SevenNet-l3i5 (machine-learned potential) run on MoVS4 in P-6m2, phosphorus at the sulfur position (next to 3 Mo), site fraction 1/16 (remark: doubtful: it includes the strain energy of another functional's geometry) finished: substitution energy = 0.91 eV